First-principles data

Co₃NiSi₈ (#221), uniaxial strain ∥ [110]: +1%
functional: PET-OMat-S (machine-learned potential)
atomic volume: 12.9 Å3/atom

WSiAs (P4/nmm)
functional: GGA-PBEsol
K_0: 186 GPa

SnGe₂Si₃N₈ (#6)
functional: GGA-PBEsol
E_f: -0.54 eV per atom

Nb₆GaAl (#200)
functional: GGA-PBEsol
atomic volume: 16.8 Å3/atom

SiSBr₂ (#12)
functional: DFT-LDA
atomic volume: 24.9 Å3/atom

ZrVTi₂Ge₂Si₆ (#5)
functional: GGA-PBEsol
E_f: -0.58 eV per atom

Ti2TaWAl8 (Imm2), +1.5% uniaxial strain along [100]
functional: GGA-PBEsol
lattice parameter a: 3.943 angstrom
lattice parameter b: 7.840 angstrom
c: 12.06 angstrom
density: 6.025 g cm⁻³
nearest-neighbor distance averaged over all atoms: 2.682 angstrom
d_min(Ta–first shell): 2.702 angstrom

B3P2N (Cmc21)
functional: GFN1-xTB (tight binding)
K_0: 203 GPa